{"formula": "Br1 I2 K3", "sg": "No. 164", "xc": "DFT-r2SCAN", "volume [Å³/atom]": 41.6}
{"formula": "Al3 B1 C1 (20-21)", "sg": "No. 194", "xc": "DFT-r2SCAN", "remark": "may be polar", "surface energy [J/m2]": 1.98}
{"formula": "KPrSiS4", "sg": "P21", "xc": "DFT-HSE06", "remark": "4f levels left out", "calculated band gap [eV]": 3.66}
{"formula": "Cl1 F8 O1 Sb1", "sg": "No. 33", "xc": "r²SCAN+rVV10", "shear modulus [GPa]": 7, "Young's modulus [GPa]": 19}
{"formula": "Li4TiS4", "sg": "I-42m", "xc": "DFT-r2SCAN", "magnetic moment [μB/atom]": 0.00}
{"formula": "Cu3 Ho2 Rb1 S5", "sg": "No. 63", "xc": "r²SCAN+rVV10", "formation energy [eV/atom]": -1.48}
{"formula": "Ga1 Ge2 Na5 (010)", "sg": "No. 11", "xc": "DFT-r2SCAN", "surface energy [J/m2]": 0.33}
{"formula": "hexagonal Mg2Ni (10-11)", "sg": "No. 180", "case": "without spin polarization", "xc": "DFT-r2SCAN", "surface energy [J/m2]": 1.20}
{"formula": "Ba2 Hg1", "sg": "No. 139", "xc": "optB86b-vdW", "calculated band gap [eV]": 0.00}
{"formula": "Tl4SeI2", "sg": "Cmce", "case": "(101) surface", "xc": "r²SCAN+rVV10", "remark": "perhaps lowered by a distortion", "surface energy [J/m2]": 0.15}
{"formula": "O7 Ru2 Sr2", "sg": "No. 227", "xc": "DFT-r2SCAN", "bulk modulus [GPa]": 162}
{"formula": "Li3N", "sg": "P6/mmm", "xc": "DFT-r2SCAN", "bulk modulus [GPa]": 56}
{"formula": "SrTeO3", "sg": "P21/m", "xc": "diffusion Monte Carlo on cohesion (with LDA's fixed nodes)", "cohesive energy by diffusion Monte Carlo [eV per atom]": 4.45}
{"formula": "Ga1 Mn3 N1", "sg": "No. 221", "xc": "PBEsol+DMFT at 600 K with a fixed double counting, paramagnetic", "paramagnet's gap by DMFT [eV]": 0.0, "largest instantaneous local moment along one axis by DMFT [μB]": 3.28, "paramagnet's largest lasting local moment along one axis by DMFT [μB]": 2.95}
{"formula": "CuGaSnS4", "sg": "I-4", "xc": "DFT-HSE06", "calculated least direct gap [eV]": 2.12}
{"formula": "Gd1 Hg3", "sg": "No. 194", "xc": "DFT-r2SCAN", "bulk modulus [GPa]": 67}
{"formula": "Pb1 Te2", "sg": "No. 140", "xc": "r²SCAN+rVV10", "bulk modulus [GPa]": 44}
{"formula": "Ge1 Tb1 Ti1 (001)", "sg": "No. 139", "xc": "DFT-r2SCAN", "work function [eV]": 2.38}
{"formula": "ordered AlAs0.5P0.5 (102)", "sg": "No. 122", "xc": "r²SCAN+rVV10", "ionization potential [eV]": 5.80}
{"formula": "K2Na(O2)2", "sg": "Ibam", "xc": "DFT-r2SCAN", "remark": "the magnetic order is undecided", "largest atomic moment [μB]": 0.19, "magnetisation [T]": 0.11, "lead of parallel spins over the best other order [meV per magnetic atom]": 0.0}
{"formula": "Al1 Co1 Fe4", "sg": "No. 156", "xc": "DFT-r2SCAN", "formation energy [eV/atom]": -0.18}
{"formula": "Be1 Fe1 Pt2", "sg": "No. 139", "case": "double counting: fixed, bands: pbesol, kelvin: 600", "xc": "PBEsol+DMFT at 600 K with a fixed double counting", "magnetic ions' share of the states at the poorer edge of the gap by DMFT, taken as 0 if there is no gap or a wide band sets it [%]": 0.00}
{"formula": "AlB2-type YB2", "xc": "DFT-PBEsol", "formation energy [eV/atom]": -0.63}
{"formula": "ilmenite-type MnSnO3", "sg": "No. 148", "case": "double counting: following, bands: pbesol, kelvin: 600", "xc": "PBEsol+DMFT at 600 K with no U on the anions", "magnetic ions' share of the states at the poorer edge of the gap by DMFT, taken as 0 if there is no gap or a wide band sets it [%]": 0.00}